First-principles data

| Crystal | Space group | System | Theory | Remark | Result |
|---|---|---|---|---|---|
| Ba4ZrW2O12 | R-3m | ion: Cu, by: interstitial, directions: 1 | r2SCAN (on a learned potential's structures, which DFT didn't relax again where its forces were small, with any size correction from that potential's own relaxations) | here with no correction for the supercell's size | migration barrier for interstitial Cu along the easiest path 2.81 eV |
| TlTa2S4 | Pmc2_1 | - | r²SCAN | - | net magnetic moment 0.0 μB/atom |
| Sr3PtBO2N | P4/nmm | (001) surface | r2SCAN+rVV10 | - | work function 1.2 eV |
| LaY2Ag3F12 | P-6 | (10-10) surface | r²SCAN | - | surface energy 0.6 J/m2 |
| ZnBe2S3 | Cmc2_1 | P substituting for S | r2SCAN+rVV10, against HSE06's band edges | - | defect's acceptor level, above the valence-band top 1.17 eV; defect's deepest level, from the nearer band edge 1.17 eV; peak energy of the acceptor's emission 3.04 eV; defect's classical barrier to capture 4.28 eV |
| Cs2Ba2SrO4 | P-3m1 | - | G0W0@r2SCAN | - | theoretical excess of the least direct gap over the band gap by G0W0, before the exciton 0.19 eV |
| AgBiCu15Ga8Al7Te32 | P-4 | - | HSEsol | - | net magnetic moment 0.0 μB/atom |
| chromium germanium carbide (Cr2GeC) | Cmcm | - | r²SCAN | - | volume 12 Å³/atom |
| MoOsB2 | Pmc2_1 | - | r²SCAN | - | bulk modulus 339 GPa |
| ScNiAs | P-62m | - | HSE | - | theoretical band gap 0.0 eV |
| Zr4InC2 | P6_3/mmc | - | r²SCAN | - | density 6.66 g/cm³; energy above competing phases 18 meV/atom; cohesive energy 6.55 eV/atom; states at Fermi level 0.33 per eV per atom |
| Cs12Ag5BiCuV5Te24 | P1 | neutral Ag-site vacancy, μ_Ag at the Ag-rich limit | r2SCAN+rVV10 | - | formation energy 1.0 eV |
| CoAl3O6 | R3 | - | HSE | - | theoretical least direct gap 4.82 eV |
| HfZr2N2Te | P6_3/mmc | - | r²SCAN | - | shear modulus 107 GPa; Young's modulus 268 GPa |
| Ca3Cd2As2S2 | R-3m | neutral S-site vacancy | r2SCAN+rVV10 | - | change of the net moment by a vacancy 0.00 μB |
| Y2Cu2O5 | Pna2_1 | - | HSE | - | theoretical least direct gap 3.63 eV; density 5.43 g/cm³; energy above competing phases 3 meV/atom |